AlMe2Cl adsorbed on InP(100)-(2×2), ending in P dimers with one H each, coverage 0.72 per nm², intact by RPBE-D3//r²SCAN+rVV10 (remark: not checked against measurements; at best metastable, as a reacted form is lower in r2SCAN+rVV10) → adsorption energy relative to half a free dimethylaluminum chloride molecule, [AlMe2Cl]2 -0.69 eV
AlMe3 adsorbed on fluorinated wurtzite ZnO(0001), with 5.6 bridging F per nm², molecularly adsorbed at 0.92 per nm² by r²SCAN+rVV10 (remark: not checked against measurements; the slab has an unscreened polarization field; at best metastable, as a reacted form is lower in r2SCAN+rVV10; a bond of the surface opens) → adsorption energy relative to ½ Al2Me6 -1.47 eV